the aqueous equilibrium [Ga(OH)2(H2O)4]⁺ ⇌ [Ga(OH)3(H2O)2] + H2O + H⁺ was studied in DLPNO-CCSD(T)/CBS//B3LYP-D4 plus ωB97M-V/SMD solvation with no outer waters and a literature proton hydration energy (remark: the same calculation in ωB97M-V/SMD missed its lab check; the method's mean absolute error on like measurements is 4.4 log units), where its pKa at 25 °C equals -0.8.
Within r²SCAN, an O atom (bonded to 2 In and 1 Ga; 2.50 Å from the defect) at interstitial H (charge -1; as H on metal; nearest metals In at 1.9 Å, In at 2.2 Å, Ga at 2.6 Å, Ga at 2.6 Å and Zn at 2.8 Å) in amorphous InGaZnO4 (remark: such values missed their lab check; a learned potential made the glass; usually not the lowest form at this charge) is found to have a quadrupole coupling C_Q of ¹⁷O of 4.57 MHz and a field-gradient asymmetry η of 0.49.
Within LAK on r2SCAN geometries, an O atom (bonded to 4 Zn at 1.98 to 2.20 Å) in amorphous In-Zn-O with In:Zn = 1:3 (no defects, quench #1) (remark: such values missed their lab check; a learned potential made the glass) is found to have a quadrupole coupling C_Q of ¹⁷O of -2.11 MHz.
Within HSE06 on r2SCAN+rVV10 geometries, a freestanding (100)-oriented tetragonal HfO2 (P42/nmc) thin film with a thickness of 6 cation layers (clean slab, indexed to a 3.6 × 3.6 × 5.2 Å bulk cell) (remark: not checked against measurements) is found to have an energy of the crystal that it was cut from relative to the bulk monoclinic (P21/c) phase of 154.7 meV per cation.
the reaction Al(CH3)2* + CoCl2* → Al(CH3)2Cl* + CoCl* on Al/Co-terminated CoAl(110) was studied in harmonic transition-state theory on r2SCAN+rVV10//rev-vdW-DF2 (remark: the same calculation in rev-vdW-DF2 missed its lab check on barriers; the energy of spin polarization is rev-vdW-DF2's; the program warned about an electronic state; the saddle has no imaginary mode on a rigid slab; close to its periodic image, so may depend on the cell's size; may be too high, as its change with spin is borrowed; a lower path, on which other bonds change too, may exist; the barrier may be too low, as DFT didn't follow the whole path; the slab's lower magnetic state isn't used), where its log10 of the backward rate constant in s⁻¹ (300 °C, per site at unit coverages) equals 5.5.
BuSH adsorbed on bare Ru(0001) (adsorbed as the whole molecule, 0.99 per square nanometre) was studied in vdW-DF2 (remark: at best metastable, as a reacted form is lower in r2SCAN+rVV10), where its shortest bond from adsorbate S to surface Ru equals 2.43 Å.
AlCp adsorbed on Al-terminated θ-CuAl2(001) precovered with 10.9 Al per nm² (1.46 nm² of surface per periodic cell) was studied in rev-vdW-DF2, where its shortest bond from adsorbate Al to surface Al equals 2.65 Å, its shortest bond from adsorbate C to surface Al equals 2.23 Å, its longest C-C bond length within the adsorbate equals 1.44 Å and its Al-C bond length within the adsorbate equals 2.40 Å.
Within HSE06-D3(BJ)//r2SCAN+rVV10 with a CCSD(T) cluster correction, the etch step (*O)Si(CH3)3 + HF(g) + NH3(g) → *OH + NH3(g) + SiF(CH3)3(g) (HF breaking the last Si-O back bond, with NH3 as the proton's relay) on α-cristobalite SiO2(101) slab terminated by 4.9 single Si–OH groups per nm² of surface (computational cell spanning 1.63 nm² in the surface plane) (remark: r2SCAN+rVV10 missed its lab check on barriers; a higher saddle may lie on the way; a lower path may exist; other bonds change too; the saddle covers only a later part of the step) is found to have an activation barrier (from the adsorbed state) of 1.41 eV, a transition-state energy (relative to the separated reactants) of -0.10 eV and an overall barrier (largest rise from any state to a later one, desorption included) of 1.56 eV.
Ni-doped monoclinic ZrO2 (P21/c) with Ni on 9.38% of cation sites and charge-compensating vacancies on 4.69% of O sites (fully relaxed, single Zr29Ni3O61 SQS) was studied in GGA-PBEsol (remark: the gap is narrow, which makes responses unsure), where its mean static permittivity (at fixed strain) equals 19.6, its lowest principal static permittivity (at fixed strain) equals 17.3, its middle principal static permittivity (at fixed strain) equals 19.9 and its highest principal static permittivity (at fixed strain) equals 21.6.
SrCu2As2 (strontium copper arsenide) in I4/mmm, No. 139 (r2SCAN lattice parameters and atomic positions) was studied in LAK + Boltzmann transport with a constant mean free path (remark: the same calculation in r2SCAN missed its lab check), where its ordinary weak-field Hall coefficient at 295 K (negative if electron-like) (field along a) equals 6.25 ×10⁻¹⁰ m³/C, its ordinary weak-field Hall coefficient at 295 K (negative if electron-like) (field along c) equals -0.102 ×10⁻¹⁰ m³/C and its ordinary weak-field Hall coefficient at 295 K (negative if electron-like) (averaged over directions) equals 4.13 ×10⁻¹⁰ m³/C.
In_Sn point defect in suspended monolayer 1T-SnSe2 was studied in dielectric-dependent range-separated hybrid r2SCAN, where its most stable charge with Fermi level in mid gap equals -1 e, its highest stable charge equals 1 e and its lowest stable charge equals -1 e.
Within DD-PBE0 on HSE06 geometries, a C–H defect pair (C_Si–H_i) in silicon (charge 0, spin 1/2, about C3v symmetry, nucleus: Si with 4 Si at 2.31 to 2.35 Å, 2.31 Å from the atom with the most spin, mean of 3 alike) (remark: the isotropic part lacks core polarization) is found to have an isotropic ²⁹Si hyperfine coupling a of 11.9 MHz and an axial ²⁹Si hyperfine coupling b (A∥ = a + 2b) of 0.93 MHz.